{"compound": "V₃Co₃Ga₂", "space_group": "R3m, No. 160", "method": "DFT (r2SCAN)", "plasma frequency [eV]": 1.14, "rms Fermi velocity [×10⁵ m/s]": 1.29, "resistivity times mean free path [×10⁻¹⁶ Ω m²]": 53.0, "lowest plasma frequency [eV]": 0.30, "highest plasma frequency [eV]": 1.38, "resistivity times mean free path along best axis [×10⁻¹⁶ Ω m²]": 36.4}
{"compound": "Sr₂Ni₁₇", "space_group": "R3̄m, No. 166", "method": "DFT (r2SCAN)", "plasma frequency [eV]": 3.40, "rms Fermi velocity [×10⁵ m/s]": 2.45, "resistivity times mean free path [×10⁻¹⁶ Ω m²]": 13.8, "lowest plasma frequency [eV]": 3.28, "highest plasma frequency [eV]": 3.64, "resistivity times mean free path along best axis [×10⁻¹⁶ Ω m²]": 11.4}
{"compound": "La₆Sb₅Te", "space_group": "C2/m, No. 12", "method": "r2SCAN+rVV10", "plasma frequency [eV]": 2.64, "rms Fermi velocity [×10⁵ m/s]": 6.26, "resistivity times mean free path [×10⁻¹⁶ Ω m²]": 44.8, "lowest plasma frequency [eV]": 2.58, "highest plasma frequency [eV]": 2.69, "resistivity times mean free path along best axis [×10⁻¹⁶ Ω m²]": 42.4}
{"compound": "ordered Ba₂.₅Sr₀.₅Ga₂", "space_group": "C2/m, No. 12", "method": "DFT (r2SCAN)", "plasma frequency [eV]": 1.47, "rms Fermi velocity [×10⁵ m/s]": 2.50, "resistivity times mean free path [×10⁻¹⁶ Ω m²]": 61.7, "lowest plasma frequency [eV]": 0.89, "highest plasma frequency [eV]": 2.05, "resistivity times mean free path along best axis [×10⁻¹⁶ Ω m²]": 35.0}
{"compound": "ordered Nb₃In₀.₇₅Al₀.₂₅", "space_group": "Pmmm, No. 47", "method": "DFT (r2SCAN)", "plasma frequency [eV]": 3.17, "rms Fermi velocity [×10⁵ m/s]": 2.19, "resistivity times mean free path [×10⁻¹⁶ Ω m²]": 11.9, "lowest plasma frequency [eV]": 3.09, "highest plasma frequency [eV]": 3.26, "resistivity times mean free path along best axis [×10⁻¹⁶ Ω m²]": 11.3}
{"compound": "Ca₂MnIr₄Ge₃", "space_group": "P4̄m2, No. 115", "method": "DFT (r2SCAN)", "plasma frequency [eV]": 2.72, "rms Fermi velocity [×10⁵ m/s]": 4.00, "resistivity times mean free path [×10⁻¹⁶ Ω m²]": 27.8, "lowest plasma frequency [eV]": 2.64, "highest plasma frequency [eV]": 2.89, "resistivity times mean free path along best axis [×10⁻¹⁶ Ω m²]": 25.0}
{"compound": "ZrTaMo", "space_group": "Imma, No. 74", "method": "DFT (r2SCAN)", "plasma frequency [eV]": 4.32, "rms Fermi velocity [×10⁵ m/s]": 3.65, "resistivity times mean free path [×10⁻¹⁶ Ω m²]": 10.8, "lowest plasma frequency [eV]": 3.80, "highest plasma frequency [eV]": 5.11, "resistivity times mean free path along best axis [×10⁻¹⁶ Ω m²]": 8.34}
{"compound": "Sc6Ir5Zn", "space_group": "Immm", "method": "DFT (r2SCAN)", "plasma frequency [eV]": 3.41, "rms Fermi velocity [×10⁵ m/s]": 4.47, "resistivity times mean free path [×10⁻¹⁶ Ω m²]": 20.4, "lowest plasma frequency [eV]": 3.11, "highest plasma frequency [eV]": 3.56, "resistivity times mean free path along best axis [×10⁻¹⁶ Ω m²]": 18.1}
{"compound": "V6Mo2Mn", "space_group": "C2/m", "method": "DFT (r2SCAN)", "plasma frequency [eV]": 4.11, "rms Fermi velocity [×10⁵ m/s]": 3.11, "resistivity times mean free path [×10⁻¹⁶ Ω m²]": 10.0, "lowest plasma frequency [eV]": 3.66, "highest plasma frequency [eV]": 4.62, "resistivity times mean free path along best axis [×10⁻¹⁶ Ω m²]": 7.70}
{"compound": "NbNi₈RhAl₂", "space_group": "P4/mmm, No. 123", "method": "DFT (r2SCAN)", "plasma frequency [eV]": 2.61, "rms Fermi velocity [×10⁵ m/s]": 2.12, "resistivity times mean free path [×10⁻¹⁶ Ω m²]": 19.0, "lowest plasma frequency [eV]": 2.48, "highest plasma frequency [eV]": 2.67, "resistivity times mean free path along best axis [×10⁻¹⁶ Ω m²]": 18.6}
{"compound": "Pd₃Pb₂Se₂", "space_group": "R3̄m, No. 166", "method": "DFT (r2SCAN)", "plasma frequency [eV]": 2.08, "rms Fermi velocity [×10⁵ m/s]": 2.96, "resistivity times mean free path [×10⁻¹⁶ Ω m²]": 41.9, "lowest plasma frequency [eV]": 2.05, "highest plasma frequency [eV]": 2.16, "resistivity times mean free path along best axis [×10⁻¹⁶ Ω m²]": 36.7}
{"compound": "Sc₃Rh₅Si₂", "space_group": "P4/mbm, No. 127", "method": "DFT (r2SCAN)", "plasma frequency [eV]": 3.82, "rms Fermi velocity [×10⁵ m/s]": 6.00, "resistivity times mean free path [×10⁻¹⁶ Ω m²]": 21.0, "lowest plasma frequency [eV]": 0.98, "highest plasma frequency [eV]": 6.46, "resistivity times mean free path along best axis [×10⁻¹⁶ Ω m²]": 7.51}
{"compound": "Ta₄BC", "space_group": "P2/m, No. 10", "method": "DFT (r2SCAN)", "plasma frequency [eV]": 4.16, "rms Fermi velocity [×10⁵ m/s]": 4.35, "resistivity times mean free path [×10⁻¹⁶ Ω m²]": 13.2, "lowest plasma frequency [eV]": 3.88, "highest plasma frequency [eV]": 4.63, "resistivity times mean free path along best axis [×10⁻¹⁶ Ω m²]": 10.5}
{"compound": "Cu3Ag3Zn2", "space_group": "Pm", "method": "DFT (r2SCAN)", "plasma frequency [eV]": 7.70, "rms Fermi velocity [×10⁵ m/s]": 11.1, "resistivity times mean free path [×10⁻¹⁶ Ω m²]": 9.82, "lowest plasma frequency [eV]": 7.08, "highest plasma frequency [eV]": 8.76, "resistivity times mean free path along best axis [×10⁻¹⁶ Ω m²]": 7.93}
{"compound": "SnTe₂", "space_group": "P6₃mc, No. 186", "method": "r2SCAN+rVV10", "plasma frequency [eV]": 2.24, "rms Fermi velocity [×10⁵ m/s]": 4.61, "resistivity times mean free path [×10⁻¹⁶ Ω m²]": 49.6, "lowest plasma frequency [eV]": 2.10, "highest plasma frequency [eV]": 2.50, "resistivity times mean free path along best axis [×10⁻¹⁶ Ω m²]": 40.6}
{"compound": "Y₃Pd₂Ag₂", "space_group": "Cmmm, No. 65", "method": "DFT (r2SCAN)", "plasma frequency [eV]": 4.15, "rms Fermi velocity [×10⁵ m/s]": 4.83, "resistivity times mean free path [×10⁻¹⁶ Ω m²]": 14.9, "lowest plasma frequency [eV]": 3.55, "highest plasma frequency [eV]": 4.62, "resistivity times mean free path along best axis [×10⁻¹⁶ Ω m²]": 12.0}
{"compound": "SrLa₂Pd₄Ge₄", "space_group": "Immm, No. 71", "method": "DFT (r2SCAN)", "plasma frequency [eV]": 3.54, "rms Fermi velocity [×10⁵ m/s]": 4.00, "resistivity times mean free path [×10⁻¹⁶ Ω m²]": 16.8, "lowest plasma frequency [eV]": 2.81, "highest plasma frequency [eV]": 3.90, "resistivity times mean free path along best axis [×10⁻¹⁶ Ω m²]": 13.2}
{"compound": "Ba3CaMg", "space_group": "Pm-3m", "method": "DFT (r2SCAN)", "plasma frequency [eV]": 1.61, "rms Fermi velocity [×10⁵ m/s]": 2.40, "resistivity times mean free path [×10⁻¹⁶ Ω m²]": 49.7, "spin polarisation of current [%]": 36}
{"compound": "LaPdPtZn2", "space_group": "Imm2", "method": "DFT (r2SCAN)", "plasma frequency [eV]": 4.23, "rms Fermi velocity [×10⁵ m/s]": 5.27, "resistivity times mean free path [×10⁻¹⁶ Ω m²]": 15.6, "lowest plasma frequency [eV]": 3.72, "highest plasma frequency [eV]": 4.58, "resistivity times mean free path along best axis [×10⁻¹⁶ Ω m²]": 13.8}
{"compound": "Cu₃SnSeS₃", "space_group": "Cm, No. 8", "method": "DFT (r2SCAN)", "plasma frequency [eV]": 2.89, "rms Fermi velocity [×10⁵ m/s]": 3.58, "resistivity times mean free path [×10⁻¹⁶ Ω m²]": 22.4, "lowest plasma frequency [eV]": 2.82, "highest plasma frequency [eV]": 2.97, "resistivity times mean free path along best axis [×10⁻¹⁶ Ω m²]": 21.4}
{"compound": "Ta6FeRu5", "space_group": "Immm", "method": "DFT (r2SCAN)", "plasma frequency [eV]": 3.29, "rms Fermi velocity [×10⁵ m/s]": 2.96, "resistivity times mean free path [×10⁻¹⁶ Ω m²]": 15.0, "lowest plasma frequency [eV]": 2.48, "highest plasma frequency [eV]": 3.70, "resistivity times mean free path along best axis [×10⁻¹⁶ Ω m²]": 11.8}
{"compound": "Sr₂PdSn", "space_group": "Amm2, No. 38", "method": "DFT (r2SCAN)", "plasma frequency [eV]": 3.07, "rms Fermi velocity [×10⁵ m/s]": 4.39, "resistivity times mean free path [×10⁻¹⁶ Ω m²]": 26.1, "lowest plasma frequency [eV]": 1.70, "highest plasma frequency [eV]": 4.73, "resistivity times mean free path along best axis [×10⁻¹⁶ Ω m²]": 12.6}
{"compound": "Ca2MgRuO6", "space_group": "P21/c", "method": "DFT (r2SCAN)", "plasma frequency [eV]": 0.99, "rms Fermi velocity [×10⁵ m/s]": 0.98, "resistivity times mean free path [×10⁻¹⁶ Ω m²]": 55.8, "lowest plasma frequency [eV]": 0.88, "highest plasma frequency [eV]": 1.10, "resistivity times mean free path along best axis [×10⁻¹⁶ Ω m²]": 48.0}
{"compound": "Sr₂CaPd₃Bi₄", "space_group": "P4̄m2, No. 115", "method": "r2SCAN+rVV10", "plasma frequency [eV]": 2.76, "rms Fermi velocity [×10⁵ m/s]": 3.91, "resistivity times mean free path [×10⁻¹⁶ Ω m²]": 27.7, "lowest plasma frequency [eV]": 1.65, "highest plasma frequency [eV]": 3.18, "resistivity times mean free path along best axis [×10⁻¹⁶ Ω m²]": 21.3}